monoclinic (P21/c) Hf0.5Zr0.5O2 with Y on 6.25% of the cation sites and compensating vacancies on 1.56% of the O sites, clamped to the polar phase's (001) plane at -1% biaxial strain, in its own lowest orientation, one quasi-random Hf15Zr15Y2O63 cell / r2SCAN+rVV10 (remark: not checked against measurements) / smallest pseudocubic lattice constant: 5.004 Å / length of the middle pseudocubic axis: 5.210 Å / longest edge of the pseudocubic cell: 5.338 Å
GeLuPd2 (space group Pnma, No. 62), structure relaxed with r2SCAN, axes chosen so that a > b > c / HSE06 + Boltzmann transport with a constant mean free path (remark: the same calculation in r2SCAN missed its lab check) / 1/(e·abs(mean RH)) at 295 K: 1.06 ×10²² cm⁻³ / Hall mobility per nm of mean free path at 295 K: 1.70 cm² V⁻¹ s⁻¹
gas-phase reaction MoOF4 + Si(NH2)4 → Mo(OSi(NH2)3)(NH2)F4, second reactant: a molecular model of an amino group; surface modeled: silicon nitride / ωB97M-V//ωB97X-D3(BJ) (ωB97X-V for some structures) / Eckart tunneling correction factor for the highest transition state at 100 °C: 1 / Eckart tunneling correction factor for the highest transition state at 200 °C: 1 / Eckart tunneling correction factor for the highest transition state at 300 °C: 1 / Eckart tunneling correction factor for the highest transition state at 400 °C: 1
F_O defect in amorphous InGaZnO4 with a low mass density of 5.53 g cm⁻³, oxygen site, original nearest neighbors: Ga 1.81 Å, Zn 1.92 Å, In 2.13 Å / r²SCAN (remark: a learned potential made the glass; not checked against measurements; one site in one model) / (+/-) transition level below the conduction band: -0.56 eV
gaseous Ge(OH)(dmap), name: (1-dimethylamino-2-propoxo)(hydroxo)germanium / ωB97M-V without VV10//ωB97X-D3(BJ) / permanent dipole moment: 4.16 D
Co(CH3C(O)CHC(CH2)O)(acac) adsorbed on Co(0001), acac: acetylacetonate / rev-vdW-DF2 / net QTAIM charge on the adsorbate: -1.23 e / ΔΦ upon adsorption (1 adsorbate per 1.33 nm²): -1.13 eV / wavenumber of the stiffest harmonic adsorbate mode: 3077 cm^-1
shorted metal/Al0.67Sc0.33N/metal structure ((0001)-oriented wurtzite film, Zr(0001) electrodes), monodomain film with 8 cation planes, chemically ordered with the minority cation in zigzag chains, lattice mismatch taken up by straining the hcp Zr / RPBE on r2SCAN+rVV10 geometries (remark: the same calculation in HSE06 missed its lab check; an interface reacted; a band edge may be pinned at the Fermi level) / electron Schottky barrier height with polarization pointing away from the interface: 0.24 eV / Φn (P pointing toward the interface): 0.29 eV / hole injection barrier at the electrode from which the polarization points away: 2.65 eV / hole SBH at the interface on the head side of the polarization vector: 2.60 eV
alpha-silicon nitride, Au_Si defect, substitutional on Wyckoff letter c (multiplicity 6), nitrogen coordination number 4, mean neighbour distance 1.74 Å / r2SCAN with HSE06 band edges (remark: a charge may not be stable; the carriers may be the host's own) / maximum stable charge state: 2 e
SrAu2 (space group Imma), r2SCAN structure, axes a < b < c / r²SCAN / vF (Fermi-surface average): 8.90 ×10⁵ m/s
corundum (alumina), Ni_i defect, charge-state-specific ground-state geometry / HSE06 (remark: the supercell may bias an open shell's anisotropy; not checked against measurements) / thermodynamic transition level ε(+1/0) relative to the valence band maximum at a hydrostatic volumetric strain of -1.5%: 6.257 eV / thermodynamic transition level ε(+1/0) relative to the valence band maximum at a hydrostatic volumetric strain of +1.5%: 6.185 eV / ε(+1/0) − E_VBM at -2% biaxial (001) strain: 6.270 eV / ε(+1/0) − E_VBM at +2% biaxial (001) strain: 5.889 eV / Fermi level above EV at which the stable charge state changes between +1 and 0, for the lowest-energy defect orientation at -1% strain under uniaxial stress along [100]: 6.236 eV / Fermi level above EV at which the stable charge state changes between +1 and 0, for the lowest-energy defect orientation at +1% strain under uniaxial stress along [100]: 6.182 eV
Hf0.5Zr0.5O2:Yb (Pca2₁, 18.8% cation-site substitution, 4.69% of O sites vacant for charge balance), relaxed lattice parameters and positions (zero stress), one Hf13Zr13Yb6O61 SQS, no configurational averaging / HSE06 on r2SCAN+rVV10 geometries (remark: not checked against measurements; the polar phase is strongly distorted; 4f levels left out) / calculated bandgap (counting any defect levels): 4.9 eV
planar-constrained hexagonal h-Al0.67Sc0.33N with 16.7% of the cations replaced by B, in-plane lattice fixed to that of wurtzite (0001) at +2% biaxial strain, one Al24Sc16B8N48 special quasirandom structure / LDA (remark: not checked against measurements) / lattice parameter a: 3.263 Å / c-axis lattice parameter: 4.513 Å
AuHf2 (space group I4/mmm, No. 139), r²SCAN geometry / PBEsol + Boltzmann transport with a constant mean free path (remark: not checked against measurements) / relative resistivity change in a transverse magnetic field (orbital effect, averaged over three axes, B times mean free path of 100 T nm): 0.69 % / relative resistivity change in a transverse magnetic field (orbital effect, averaged over three axes, B times mean free path of 1000 T nm): 26 % / longitudinal orbital MR (three-axis average, field × mean free path = 100 T nm): 0.56 % / longitudinal orbital MR (three-axis average, field × mean free path = 1000 T nm): 16 %
Ta(NtBu)(NEt2)3 adsorbed on amorphous HfO2 with 6.7 OH per nm², molecular adsorption, coverage 0.42 nm⁻² / RPBE-D3//r2SCAN+rVV10 (remark: not checked against measurements; one small patch, and a learned potential made the glass; at best metastable, as a reacted form is lower in r2SCAN+rVV10) / adsorption energy, negative when adsorption is favourable: -1.55 eV
an adlayer of NH2 on Sc/Si-terminated ScSi(010) (axes c < a < b), 1.16 nm² cell / optB88-vdW//rev-vdW-DF2 (remark: not checked against measurements; the surface itself rearranges; may be far too high, as forms that rebuild the surface were set aside) / average formation energy per adsorbate with respect to NH3 and H2 gases, 12.0 adsorbates/nm²: -0.81 eV / average formation energy per adsorbate with respect to NH3 and H2 gases, 12.9 adsorbates/nm²: -0.74 eV / average formation energy per adsorbate with respect to NH3 and H2 gases, 13.8 adsorbates/nm²: -0.64 eV
Si dangling bond back-bonded to two Si and one O near the Al2O3/Si(001) interface, 0.6 Å into the Si from interface 1, the upper (001) face of Si against Al2O3, total charge +1, reaction: Si-H + H in a bond of the channel → bare Si + H2 / r2SCAN + transition-state theory with a kT/h prefactor (remark: one path at one site in one model; an end point may not be fully relaxed; more than one step, with one saddle converged; the same calculation in HSE06 missed its lab check) / log10 of the ZPE-corrected forward rate constant in s⁻¹ at 125 °C: 3.0 / log10 of the ZPE-corrected forward rate constant in s⁻¹ at 400 °C: 7.3